SrPdPt [Imma], 1 + 1 superlattice | DFT (r2SCAN) | ρ 10.71 g/cc | nearest-neighbor distance averaged over all atoms 2.922 angstrom | a-axis lattice constant 5.511 angstrom | b-axis length 5.572 angstrom | unit-cell parameter c 7.862 angstrom | average distance between Pt and its 6 nearest neighbours 2.769 angstrom
Bi<sub>2</sub>Se<sub>3</sub>, freestanding sheet, two layers, parallel, Se over a deeper Se | PBE+D4 | valence band maximum below the vacuum level 5.62 eV